r2SCAN predicts that a Si dangling bond (backed by three Si, a centre of the Pb family) near the interface of SiO2 on Si(001) (0.9 Å into the Si from interface 1, total charge -1, reaction: Si-H + H in a bond of the channel → bare Si + H2) (remark: one path at one site in one model; the bonds that change differ from those named; the same calculation in HSE06 missed its lab check) has an energy of the transition state relative to the neutral dangling bond alone, H2 in the gas and an electron at the conduction edge of Si of 0.50 eV and an energy of the final state relative to the neutral dangling bond alone, H2 in the gas and an electron at the conduction edge of Si of -0.01 eV.